[SevenNet-l3i5 (machine-learned potential)] ZrSnSTeSe2, two-dimensional crystal: energy of mixing from ZrSnSSe3 and ZrSnSTe3 as such sheets = -18.15 meV/atom